Within ωB97M-V//ωB97X-D3(BJ), gaseous CoH(iPr-amd) (name: (N,N'-diisopropylacetamidinato)hydridocobalt) is found to have a Co-centred 3d character of the orbital holding the additional electron in the structurally relaxed anion of 69 %, a Co-centred 4s character of the orbital holding the additional electron in the structurally relaxed anion of 25 % and an RMS radius of the excess-electron orbital in the relaxed anion of 1.4 Å.